First-principles data

GePb2 (100) (I-4m2), thickness t = 4.7 Å
functional: PBE
surface energy γ: 0.18 J/m²

SnAlAu2 (11-20) (P-6m2), thickness t = 6.1 Å
functional: PBEsol
surface energy γ: 0.89 J/m²

PdPtGeSi (010) (P21/m), thickness t = 7.2 Å
functional: PBEsol
surface energy γ: 1.52 J/m²

InP (110), thickness t = 16.6 Å
functional: PBEsol+D3(BJ)
remark: doubtful: it includes the strain energy of another functional's geometry
surface energy γ: 0.94 J/m²
lab value: surface energy = 0.86 J/m² ((110) face, fracture surface energy)

RuNiSi2 (P21), (100) surface, 4.6 Å film
functional: PBEsol
surface energy γ: 2.71 J/m²

BiSb (001) (P2/c), thickness t = 12.8 Å
functional: PET-MAD-S 1.6 (machine-learned potential)
surface energy γ: 0.23 J/m²

Ni4Pd (10-11) (R-3m), thickness t = 6.6 Å
functional: MEAM (force field)
surface energy γ: 1.79 J/m²

hexagonal WSi2 (P6422), (0001) surface, 11.1 Å film
functional: r²SCAN+D3(BJ)
surface energy γ: 2.52 J/m²

alpha-SnS (010), thickness t = 6.0 Å
functional: PET-OMat-S (machine-learned potential)
surface energy γ: 0.41 J/m²

Ir2MoZrSi2 (100) (Pmn21), thickness t = 3.8 Å
functional: MACE-MPA-0 (machine-learned potential)
surface energy γ: 2.23 J/m²

delta-Al3Ni2 (0001) (P-3m1), thickness t = 9.8 Å
functional: MACE-MPA-0 (machine-learned potential)
surface energy γ: 1.74 J/m²

AgCo (10-10) (R-3m), thickness t = 6.3 Å
functional: PET-OMat-S (machine-learned potential)
surface energy γ: 0.95 J/m²